Simulation summary

Within DFT (r2SCAN), monoclinic intermetallic La₃Au₃Zn₈ (C2/m) is found to have a free-carrier plasma frequency of 3.40 eV, a root mean square (RMS) electron velocity on the Fermi surface of 4.18 ×10⁵ m/s, a product of electrical resistivity ρ and carrier mean free path λ of 19.6 ×10⁻¹⁶ Ω m², a minimum plasma frequency of 2.53 eV, a highest plasma frequency ω_p in any direction of 4.14 eV and a ρλ along the most favorable axis of 14.1 ×10⁻¹⁶ Ω m².
Within DFT (r2SCAN), orthorhombic O₄PdSb (Cmmm) is found to have a free-carrier plasma frequency of 3.17 eV, a root mean square (RMS) electron velocity on the Fermi surface of 4.88 ×10⁵ m/s, a product of electrical resistivity ρ and carrier mean free path λ of 24.6 ×10⁻¹⁶ Ω m², a minimum plasma frequency of 1.85 eV, a highest plasma frequency ω_p in any direction of 4.47 eV and a ρλ along the most favorable axis of 13.6 ×10⁻¹⁶ Ω m².
tetragonal intermetallic Zr₄AgAu₃ (P4mm) was studied in DFT (r2SCAN), where its free-carrier plasma frequency equals 3.96 eV, its root mean square (RMS) electron velocity on the Fermi surface equals 4.80 ×10⁵ m/s, its product of electrical resistivity ρ and carrier mean free path λ equals 15.8 ×10⁻¹⁶ Ω m², its minimum plasma frequency equals 3.63 eV, its highest plasma frequency ω_p in any direction equals 4.11 eV and its ρλ along the most favorable axis equals 14.6 ×10⁻¹⁶ Ω m².
hexagonal ordered Zr₀.₅Ti₀.₅As (P6̄m2) was studied in DFT (r2SCAN), where its free-carrier plasma frequency equals 2.44 eV, its root mean square (RMS) electron velocity on the Fermi surface equals 3.17 ×10⁵ m/s, its product of electrical resistivity ρ and carrier mean free path λ equals 28.1 ×10⁻¹⁶ Ω m², its minimum plasma frequency equals 1.88 eV, its highest plasma frequency ω_p in any direction equals 2.67 eV and its ρλ along the most favorable axis equals 24.5 ×10⁻¹⁶ Ω m².
Within DFT (r2SCAN), tetragonal intermetallic La₂Rh₄PdSn₃ (P4̄m2) is found to have a free-carrier plasma frequency of 2.59 eV, a root mean square (RMS) electron velocity on the Fermi surface of 3.12 ×10⁵ m/s, a product of electrical resistivity ρ and carrier mean free path λ of 25.9 ×10⁻¹⁶ Ω m², a minimum plasma frequency of 1.82 eV, a highest plasma frequency ω_p in any direction of 2.90 eV and a ρλ along the most favorable axis of 20.7 ×10⁻¹⁶ Ω m².
tetragonal intermetallic Zr₂VAu (P4/mmm) was studied in DFT (r2SCAN), where its free-carrier plasma frequency equals 3.19 eV, its root mean square (RMS) electron velocity on the Fermi surface equals 3.13 ×10⁵ m/s, its product of electrical resistivity ρ and carrier mean free path λ equals 16.1 ×10⁻¹⁶ Ω m², its minimum plasma frequency equals 2.99 eV, its highest plasma frequency ω_p in any direction equals 3.29 eV and its ρλ along the most favorable axis equals 14.9 ×10⁻¹⁶ Ω m².
monoclinic La₆IrSe₅ (lanthanum iridium selenide) (C2/m) was studied in r²SCAN+rVV10, where its free-carrier plasma frequency equals 1.61 eV, its root mean square (RMS) electron velocity on the Fermi surface equals 2.24 ×10⁵ m/s, its product of electrical resistivity ρ and carrier mean free path λ equals 45.2 ×10⁻¹⁶ Ω m², its minimum plasma frequency equals 1.56 eV, its highest plasma frequency ω_p in any direction equals 1.67 eV and its ρλ along the most favorable axis equals 42.3 ×10⁻¹⁶ Ω m².
Within DFT (r2SCAN), Sr2NiPt2 (Immm) is found to have a free-carrier plasma frequency of 3.26 eV, a root mean square (RMS) electron velocity on the Fermi surface of 4.45 ×10⁵ m/s, a product of electrical resistivity ρ and carrier mean free path λ of 22.4 ×10⁻¹⁶ Ω m², a minimum plasma frequency of 2.43 eV, a highest plasma frequency ω_p in any direction of 3.76 eV and a ρλ along the most favorable axis of 16.4 ×10⁻¹⁶ Ω m².